Crystal, Case, Theory, Remark, Result
"aqueous conversion of [Fe(C6H6O7)(H2O)4]⁺ (octahedral, sextet, ligand bound by 1 alcohol O and 1 carboxyl O, protonated at carboxyl O ×2) to [Fe(C6H7O7)(OH)(H2O)4]⁺ (octahedral, sextet, ligand bound by 1 carboxyl O, protonated at alcohol O and carboxyl O ×2)", "balanced by liquid water; ligand, in any protonation state: citrate", LC-ωPBE-D3(BJ)/SMD//B3LYP-D4 with no outer waters, not checked against measurements, standard Gibbs energy change at 25 °C 24.7 kJ/mol
amorphous 4:2:3 indium-gallium-zinc oxide, "Zn atom (neighbours O at 1.97, 1.98, 2.00 and 2.16 Å; nearest metal Zn at 2.83 Å; 2.3 Å from the defect) at an O vacancy (charge +2; the missing O was bonded to 2 In and 2 Zn; nearest metals Zn at 2.3 Å, In at 2.5 Å, Zn at 2.6 Å, In at 3.1 Å and In at 3.3 Å)", r2SCAN meta-GGA, "not checked against measurements; a learned potential made the glass; without the cell's charged background, about 0.2 eV higher per unit of positive charge; with the core hole its sign may differ", initial-state Zn 1s binding-energy shift (relative to its element's mean in the defect-free film) 0.24 eV; initial-state Zn 1s binding-energy shift (relative to the same atom without the defect) 0.46 eV
second transition state in the aqueous oxidation of the Si-H bond of Si(SiH3)(OH)2-H (a cluster model of silicon) by peracetic acid, "3 further explicit waters, etchant at 1 mol/L, multistep oxidation; at this point: H transfer", ωB97M-V/SMD//B3LYP-D4, -, Si-H Wiberg bond order (bond to the leaving group) 0.85; intrinsic atomic orbital charge on the central Si 1.22 e; intrinsic atomic orbital charge on the leaving H -0.22 e
product adduct in the gas-phase ligand-exchange reaction of HfCl4 with Al(CH3)3 to give Hf(CH3)Cl3 and Al(CH3)2Cl, singlet spin state, ωB97X-D3(BJ), -, entropy at 298 K and 1 bar relative to the separated reactants -152.4 J/(mol K); Cl-Al distance (additional bond between the two reactants) 2.30 Å; Cl-Al Mayer bond order (additional bond between the two reactants) 0.61; total Hirshfeld charge on the first reactant's atoms 0.04 e
"H2O on the SrO-terminated, hydroxylated tetragonal SrTiO3(001) surface (3.3 nm⁻² OH bridging two Sr atoms, 3.3 nm⁻² lattice OH)", "non-dissociative adsorption, θ = 0.83 nm⁻²", HSE06-D3//r2SCAN+rVV10, "not checked against measurements; the real surface's reconstruction is left out; the surface is metastable, as it has a lower form", adsorption energy (negative if bound) -0.86 eV
gas-phase dissociation InMe2(NMe3)⁺ → InMe(NMe3)⁺ + CH3, -, ωB97M-V//ωB97X-D3(BJ), not checked against measurements, dissociation energy at 0 K 2.83 eV
gaseous MnF4, name: manganese tetrafluoride, ωB97M-V//ωB97X-D3(BJ), not checked against measurements; the double hybrid and the other functionals disagree, vertical ionization energy 13.00 eV
substitutional F on the O site in amorphous In-Ga-O (In:Ga = 3:1), "O site, originally CN = 3 with r(O–In) = 2.06, 2.07, 2.10 Å", DD-PBE0, a learned potential made the glass; not checked against measurements; one site in one model, transition level below conduction band (+1/-1) -0.74 eV
an extra Al atom in amorphous AlN, "charge +3, mean over cells", HSE06 on r2SCAN geometries, not checked against measurements; a learned potential made the glass; a lower path may be missing, barrier to migrate 10 Å from its lowest site 3.67 eV
amorphous 2:1:2 indium-gallium-zinc oxide, "O atom (neighbours Ga at 1.87 Å (which has 4 O), Zn at 1.94 Å (4 O), Zn at 2.06 Å (4 O), Zn at 2.09 Å (4 O)), quenched sample #4, defects: none, rearranged to lower energy, broadening: 1 eV, energy calibration: measured ZnO peak", LAK with a full core hole on r2SCAN geometries, such values missed their lab check; a learned potential made the glass, onset of the O K-edge absorption (where the cross-section reaches 0.25 Mb) 532.61 eV; centroid of the O K-edge absorption (over 528 to 548 eV) 538.45 eV; peak energy of the O K-edge absorption (1st of 3 peaks) 535.2 eV; peak energy of the O K-edge absorption (2nd of 3 peaks) 536.7 eV; peak energy of the O K-edge absorption (3rd of 3 peaks) 542.3 eV
W(110) (clean surface), "bis(cyclopentadienyl)dimethylhafnium adsorbed on a full inhibitor layer of acetylacetone (enol) (bound by Hacac → C5H7O2* + ½ H2; 2.7 per nm²), less one molecule per cell,, lateral cell area: 1.48 nm²", transition-state theory on optB88-vdW//r2SCAN+rVV10, not checked against measurements; with estimated vibrations, Arrhenius activation energy of molecular desorption (250 °C) 1.71 eV; log10 of the rate constant of molecular desorption in s⁻¹ (150 °C) 0.0; log10 of the rate constant of molecular desorption in s⁻¹ (250 °C) 3.9; log10 of the rate constant of molecular desorption in s⁻¹ (350 °C) 6.5
"In_6/α-cristobalite SiO2(101), F coverage 4.9 per nm²", "most stable cluster geometry obtained, surface reaction not included", DFT (PBEsol), the same calculation in r2SCAN+rVV10 missed its lab check; the program warned about an electronic state, binding energy per atom against isolated adatoms (positive if bound) 1.57 eV; energy to detach one atom as an isolated adatom 2.49 eV; binding energy per atom against free atoms (positive if bound) 1.74 eV; energy to split into adsorbed clusters of 4 and 2 atoms 3.08 eV
bare β-Si3N4(0001) slab, "etch step NF3(g) → 3 F (each on 1 Si) + N (on 1 N), with the surface's Si-N parted (NF3 breaking its N-F bond), periodic slab with a lateral area of 1.50 nm²", r2SCAN+rVV10, "not checked against measurements; the surface is metastable, as it has a lower form", adsorption energy before reaction (negative if bound) -0.66 eV; reaction energy (from the separated reactants to the product) -13.25 eV
amorphous MoO3 with 4.1 OH/nm² (model of the native oxide on Mo), "Hf(NO3)4 adsorbed, lateral cell area: 1.46 nm²", transition-state theory on r2SCAN+rVV10, not checked against measurements; one patch of a glass that a learned potential made, Arrhenius activation energy of molecular desorption (250 °C) 1.15 eV; log10 of the prefactor of molecular desorption in s⁻¹ (250 °C) 19.7; log10 of the rate constant of molecular desorption in s⁻¹ (150 °C) 5.9; log10 of the rate constant of molecular desorption in s⁻¹ (250 °C) 8.6; log10 of the rate constant of molecular desorption in s⁻¹ (350 °C) 10.4; log10 of the rate constant of molecular desorption in s⁻¹ (450 °C) 11.6
"unsupported monoclinic θ-Al2O3(100) film (C2/m, 6 cation layers)", "indexed on a 11.8 × 2.9 × 5.6 Å cell, 2×1 cell, with 2 × (O replaced by NH) on each face per 33 Å² cell", r2SCAN+rVV10, not checked against measurements; sensitive to the arrangement of H; the k-mesh can miss a band edge, "electron affinity (from the bulk band edge, mean of both faces) 0.25 eV"
aqueous silicon–hydrogen bond oxidation in the SiH2(GeH3)–H cluster model of SiGe with HO2⁻ as the oxidizing agent, "microsolvated by 3 additional H2O, c(etchant) = 1 mol/L, oxidation in multiple steps", ωB97M-V/C-PCM//B3LYP-D4, "this method missed its lab check; probably too high, as this functional overestimates saddles with a long O-O bond", "Gibbs energy of the second transition state relative to the separated reactants (H-O forms, Si-H breaks, O-O breaks and H transfer, 25 °C) 76.0 kJ/mol"